Simulation summary

## tetragonal EuIr2Si2 (100) (I4/mmm), film 8.1 angstroms in thickness
DFT-PBEsol results
surface energy: 2.1 J/m2

## tetragonal SrNi2Si2 (101) (I4/mmm), film 7.5 angstroms in thickness
DFT-PBEsol results
surface energy: 1.3 J/m2

## rhombohedral MgTe (R3m)
HSE12 results
calculated widest gap near the Fermi level: 3.598 eV
calculated gap between filled and empty levels: 3.598 eV
expt.: MgTe (zincblende, F-43m): band gap = 3.4 eV (direct, low temperature)

## rhombohedral Ti4VC2N3 (R3m), substitutional O impurity at the N site (site 3 of 3), on 1 of 12 sublattice sites
DFT (LDA) results
density of states within about 0.4 eV of the Fermi level: 0.387 states/eV per atom

## trigonal ordered ZnSe0.125Te0.875 (P3m1), neutral missing Te atom (site 4 of 7), 48-atom simulation cell, with respect to the elemental phases
vdW-DF3-opt1 results
remark: doubtful: it includes the strain energy of another functional's geometry
defect formation energy: 3.1 eV

## orthorhombic TaW3S2Se6 (Pmm2), substitutional Cl impurity at the Se site (site 1 of 3), on 1 of 12 sublattice sites
DFT (r2SCAN) results
density of states within about 0.4 eV of the Fermi level: 0.258 states/eV per atom

## tetragonal Hf4CN3 (P4/mmm), neutral antisite N on the C sublattice, periodic cell with 32 atoms
hybrid DFT (HSE06) results
density of states within about 0.4 eV of the Fermi level: 0.229 states/eV per atom

## tetragonal Ti5IrGa2 (100) (I4/mmm), film 4.5 angstroms in thickness
DFT (r2SCAN) results
mean distance to the nearest neighbour: 2.596 Å
distance between the film's outermost nuclei: 2.958 Å
shortest distance between two atoms: 2.432 Å

## Sn5Se5S (C2/m), (100) surface, 18.3 Å film
DFT-PBEsol results
surface energy: 0.6 J/m2

## tetragonal Hf4FeIr3 (I4/mmm), neutral missing Ir atom (8-fold site), periodic cell with 32 atoms
DFT (r2SCAN) results
remark: doubtful
net spin moment of the cell: 5.02 μB

## V11Cr (Cmmm), (010) surface, 6.3 Å film
DFT (LDA) results
density of states within about 0.2 eV of the Fermi level: 1.587 states/eV per atom

## orthorhombic Ag2CdSiS2Se2 (110) (Fmm2), film 8.5 angstroms in thickness
hybrid DFT (HSE06) results
electron affinity: 5.1 eV

## rhombohedral Ca3Au4Sn (R-3m), substitutional Cu impurity at the Au site (14-fold site), on 1 of 16 sublattice sites
DFT (LDA) results
remark: doubtful: it includes the strain energy of another functional's geometry
substitution energy: 1.5 eV

## orthorhombic ordered PbSe0.25Te0.75 (Pmmm), substitutional Na impurity at the Pb site (site 3 of 3), on 1 of 16 sublattice sites
DFT (r2SCAN) results
calculated widest gap near the Fermi level: 0.618 eV
calculated gap between filled and empty levels: 0.000 eV

## Hf2TiCrN4 (I-4m2)
N12 results
density of states within about 0.4 eV of the Fermi level: 0.490 states/eV per atom
spin polarisation near the Fermi level: 15.06 %
largest spin moment on one atom: 2.390 μB

## trigonal In9Ga3SbSe11 (P3), two solute atoms far from each other
DFT (LDA) results
calculated gap between filled and empty levels: 0.000 eV

## tetragonal IrNi (001) (I41/amd), film 9.3 angstroms in thickness
MS-B86bl results
density of states within about 0.2 eV of the Fermi level: 1.406 states/eV per atom

## tetragonal Ti2Rh (001) (I4/mmm), film 4.8 angstroms in thickness
vdW-DF-C09 results
work function: 3.1 eV

## hexagonal Ti10Al3Sb3 (P-62m)
hybrid DFT (HSE06) results
density of states within about 0.4 eV of the Fermi level: 0.488 states/eV per atom

## tetragonal Ba4SiGe3N8 (P-4)
TASK results
onset of strong absorption (10 per μm): 4.461 eV
reflectance at 589 nm: 15.23 %
refractive index at 589 nm: 2.280
extinction coefficient at 589 nm: 0.000
refractive index at 193 nm: 2.552
extinction coefficient at 193 nm: 1.065

## La4Y2O9 (P1), S substituting for O (site 8 of 9), 1 in 18
hybrid DFT (HSE06) results
calculated widest gap near the Fermi level: 5.061 eV
calculated gap between filled and empty levels: 5.061 eV

## monoclinic Co2Ni3Pd3 (P2/m)
DFT (LDA) results
density of states within about 0.4 eV of the Fermi level: 1.345 states/eV per atom
spin polarisation near the Fermi level: -51.54 %
largest spin moment on one atom: 1.818 μB

## tetragonal In6As5Sb (P-4m2)
DFT (LDA) results
shear modulus (Hill average): 26.41 GPa
Young's modulus (Hill average): 68.62 GPa
elastic constant C11: 97.25 GPa
elastic constant C12: 28.84 GPa
elastic constant C13: 45.25 GPa

## hexagonal CaZnGe (11-20) (P63/mmc), film 4.2 angstroms in thickness
DFT-PBEsol results
electron affinity: 2.7 eV